Formula	Symmetry	Case	Method	Remark	Result
hexagonal Hf2PbC (hafnium lead carbide)	#194	-	GGA-PBEsol	not checked against measurements	aa component of the squared intraband plasma frequency, (ħω_p,aa)² 35.3 eV²; square of the intraband plasma energy along the c axis 9.19 eV²
4H hexagonal silver	-	-	r²SCAN + SOC	not checked against measurements	aa component of the squared intraband plasma frequency, (ħω_p,aa)² 83.2 eV²; square of the intraband plasma energy along the c axis 84.5 eV²
B2 MgAu	Pm-3m	-	RPBE	not checked against measurements	(ħω_p)² 73.6 eV²
tetragonal MgAl2	#141	-	r²SCAN	not checked against measurements	aa component of the squared intraband plasma frequency, (ħω_p,aa)² 83.2 eV²; square of the intraband plasma energy along the c axis 71.2 eV²
YCo2B2	I4/mmm	-	GGA-PBEsol	not checked against measurements	aa component of the squared intraband plasma frequency, (ħω_p,aa)² 14.9 eV²; square of the intraband plasma energy along the c axis 29.0 eV²
L12 Zr3Al	-	-	RPBE	not checked against measurements	(ħω_p)² 12.8 eV²
C15 Al2Y	-	-	RPBE	not checked against measurements	(ħω_p)² 12.8 eV²
tetragonal ordered PtCd0.5Zn0.5	#123	-	r²SCAN + SOC	not checked against measurements	aa component of the squared intraband plasma frequency, (ħω_p,aa)² 41.4 eV²; square of the intraband plasma energy along the c axis 56.9 eV²
SrAu5	P6/mmm	-	r²SCAN + SOC	not checked against measurements	aa component of the squared intraband plasma frequency, (ħω_p,aa)² 19.3 eV²; square of the intraband plasma energy along the c axis 52.0 eV²
B2 RhZn	-	-	GGA-PBEsol	not checked against measurements	(ħω_p)² 51.1 eV²
fcc rhodium metal	-	-	r²SCAN	not checked against measurements	(ħω_p)² 106 eV²
cubic LiPd2Sn	#225	-	r²SCAN	not checked against measurements; the lattice has imaginary phonons at 295 K in one or more functionals	(ħω_p)² 58.1 eV²
MgPd5P	P4/mmm	-	r²SCAN + SOC	not checked against measurements	aa component of the squared intraband plasma frequency, (ħω_p,aa)² 15.1 eV²; square of the intraband plasma energy along the c axis 21.5 eV²
B2 RuGa	Pm-3m	-	GGA-PBEsol	not checked against measurements	(ħω_p)² 57.0 eV²
NaCl-type yttrium monosulfide	-	-	GGA-PBEsol	not checked against measurements	(ħω_p)² 48.5 eV²
Al2Ti	Cmmm	with the a axis shorter than b	GGA-PBEsol	not checked against measurements	aa component of the squared intraband plasma frequency, (ħω_p,aa)² 15.1 eV²; bb component of the squared intraband plasma frequency, (ħω_p,bb)² 10.8 eV²; square of the intraband plasma energy along the c axis 8.66 eV²